GGA-PBEsol predicts that GaAl6P3As4 (space group C2/m) has a wavenumber of the lowest-lying optical phonon at the Brillouin zone centre (negative if imaginary) of 65.78 cm^-1. MACE-MPA-0 (machine-learned potential) predicts that CuAgZnSiSTe<sub>3</sub> (space group No. 1) (+0.8% biaxial strain in the (001) plane) has a wavenumber of the lowest-lying optical phonon at the Brillouin zone centre (negative if imaginary) of 44.38 cm^-1. GGA-PBEsol gives Be<sub>3</sub>ZnSeTe<sub>3</sub> (space group No. 6) (-1% biaxial strain in the (100) plane) (remark: without LO-TO splitting) a highest phonon wavenumber at q = 0 (without LO–TO splitting) of 531 cm^-1. GGA-PBEsol predicts that Pt5In (space group P-62m) (+1.6% biaxial strain in the (0001) plane) has a wavenumber of the lowest-lying optical phonon at the Brillouin zone centre (negative if imaginary) of 68.61 cm^-1. GGA-PBEsol gives BaSrC2O6 (space group P21/m) a bulk modulus of 58 GPa. DSH gives MgZnSSe (space group No. 160) a calculated energy band gap of 3.70 eV. rev-vdW-DF2 predicts that SrCaPt<sub>2</sub>Ga (space group No. 44) (remark: doubtful: it includes the strain energy of another functional's geometry) has a ΔH<sub>f</sub> of -0.90 eV atom⁻¹. r²SCAN predicts that Cs<sub>2</sub>MoF<sub>5</sub> (space group No. 123) (+1.5% biaxial strain in the (001) plane, other dimensions held) (remark: not the ground state) has a magnetic moment of 0.38 μ_B/atom. PBEsol+DMFT predicts that NbP<sub>2</sub> (space group No. 12) (+3.6% uniaxial strain along [010], other dimensions held) has a largest persistent d-electron local moment in the paramagnet of 0.000 μ_B, an instantaneous d-shell moment (maximum over sites) of 1.698 μ_B and a quasiparticle mass enhancement 1/Z of 1.042. GGA-PBEsol gives Co4NiAu (space group P4/mmm) a calculated energy band gap of 0.00 eV. PET-OMAD-S+D3(BJ) (machine-learned potential) predicts that HfSSe (space group No. 156) (-2% biaxial strain in the (0001) plane) (remark: without LO-TO splitting) has a highest phonon wavenumber at q = 0 (without LO–TO splitting) of 336 cm^-1. vdW-DF-cx gives ScInSe2O6F2 (space group Pm) a calculated energy band gap of 3.64 eV.